Simulation summary

Q: What does HSE06-D3(BJ)//r2SCAN+rVV10 give for the reaction Ru(PhEt)(Et-chd) → Ru(PhEt)* + Et-chd (Ru(PhEt)(Et-chd) = (1-ethyl-1,4-cyclohexadiene)(ethylbenzene)ruthenium) on amorphous Si₂N₂O with surface coverages of 1.7 nm⁻² for NH₂, 3.4 nm⁻² for OH and 3.4 nm⁻² for NH (1.18 nm² cell) (remark: r2SCAN+rVV10 missed its lab check on barriers; a lower path may exist; from a constrained structure, not a true saddle; its edge-sharing tetrahedra may be unusually reactive; one patch of a glass that a learned potential made; the slab has a lower form)?
A: The activation barrier (from the adsorbed state) is 2.52 eV and the transition-state energy (relative to the separated reactants) is 1.44 eV.

Q: What does ωB97M-V//r2SCAN+rVV10 give for the reaction Ru(chd)(CO)2* + H2 → Ru(chd)(CO)2(H2) (which leaves the surface) on Ru(chd)(CO)₂*-decorated amorphous Al₂O₃ (7.2 OH per nm²), made by Ru(chd)(CO)₃ → Ru(chd)(CO)₂* + CO (1.11 nm² cell) (remark: not checked against measurements; one patch of a glass that a learned potential made; the saddle may be that of another motion; the slab has a lower form)?
A: The activation barrier (from the adsorbed state) is 0.76 eV and the transition-state energy (relative to the separated reactants) is 0.63 eV.